Simulation summary

Cu8Ge (I4/mmm), (100) surface, 11.4 Å film by DFT (LDA) (remark: doubtful) => D(E) averaged from about 0.2 eV below to about 0.2 eV above EF 0.292 states/eV per atom
SrSb2Se4 (Fdd2, orthorhombic), neutral antimony antisite on the strontium site, 28-atom supercell, elemental reference states by DFT-r2SCAN => E_f 5.1 eV